intermetallic CsRb<sub>2</sub>Bi (Fm-3m); r2SCAN+rVV10; computed band gap: 0.9 eV
BaSCNCl (P2<sub>1</sub>/m); hybrid DFT (HSE06); computed band gap: 5.2 eV
thallium nickel titanium oxide (Tl<sub>2</sub>NiTiO<sub>6</sub>) (C2/m); hybrid DFT (HSE06); computed band gap: 1.7 eV
PaCs<sub>2</sub>TeI<sub>5</sub> (I4mm); r2SCAN+rVV10; computed band gap: 1.1 eV